Simulation summary

According to PBEsol with a finer k-mesh on r²SCAN+rVV10 geometries, monoclinic P21/c Hf$_{0.5}$Zr$_{0.5}$O$_{2}$ (001) sandwiched between Ta-terminated TaN(111) electrodes under short-circuit conditions (8 cation planes thick, ordered alloy, clamped to the polar phase's lattice, twofold axis a along the polar phase's long axis, rock-salt TaN strained to fit the film, abrupt single-domain model) (remark: not checked against measurements; an electrode reconstructed in the reference capacitor) has an energy measured from that of the same MIM capacitor with a polar film of -40 meV per formula unit.